First-principles data

Q: What does DFT (PBEsol) give for Hf3Sc5N8 in R-3m?
A: The V/N is 11.2 Å³ per atom.